Calculated properties

Formula & Case & Method & Remark & Result \\
\hline
P diffusion along the coincidence-site-lattice interface between Rh(111) and O-terminated α-quartz SiO2(0001) & coincidence-site match of 13:4 surface cells, θ = 13.9°, SiO2 strain -1.5%, -1.5% & RPBE & the same calculation in r2SCAN missed its lab check; an idealized interface & E_m(P_Rh–V_Rh) along [-101] 1.58 eV; E_m(P_Rh–V_Rh) along [1-21] 1.58 eV \\
P diffusion in bulk Rh & - & RPBE & the same calculation in r2SCAN missed its lab check & E_m of the substitutional P–Rh vacancy pair 0.65 eV; migration barrier of the P interstitial or interstitialcy 1.97 eV \\